DFT results

[r²SCAN] V14CrIr in #65: magnitude of the Ir quadrupole coupling constant = 61.7 MHz, Ir NQR frequency ν_NQR (highest line) = 34.7 MHz
[r²SCAN] MnCoRh4Ga2 in #123: magnitude of the Co quadrupole coupling constant = 155 MHz, Co NQR frequency ν_NQR (highest line) = 33.2 MHz, electric field gradient Vzz at Rh = -0.48 ×10²¹ V/m², rhodium electric field gradient (EFG) asymmetry parameter = 0.23
[r²SCAN] MgZrAu in #194: magnitude of the Zr quadrupole coupling constant = 0.904 MHz, Zr NQR frequency ν_NQR (highest line) = 0.271 MHz, electric field gradient Vzz at Au = -3.20 ×10²¹ V/m², gold electric field gradient (EFG) asymmetry parameter = 0.00, magnitude of the Au quadrupole coupling constant = 42.3 MHz, Au NQR frequency ν_NQR (highest line) = 21.2 MHz
[r²SCAN] Ba2AuIn3Al4 in P-4m2: magnitude of the Au quadrupole coupling constant = 150 MHz, Au NQR frequency ν_NQR (highest line) = 75.0 MHz